First-principles data

monoclinic dicalcium silicate (space group P2_1/m, #11) by LDA (remark: doubtful) → ΔH_f -3.48 eV atom⁻¹ [experiment: Ca2SiO4 (β, P21/c): formation enthalpy -2252 kJ/mol (298 K)]
tetragonal TaAl5 (space group P4/mmm, #123) by HSE → ΔH_f -0.08 eV atom⁻¹
rhombohedral CuSnTe2 (space group R-3m, #166) by MACE-MPA-0 (machine-learned potential) → ΔH_f -0.12 eV atom⁻¹
monoclinic BaCa2Sr3F6 (space group C2/m, #12) by PET-MAD-S 1.6 (machine-learned potential) → ΔH_f -3.07 eV atom⁻¹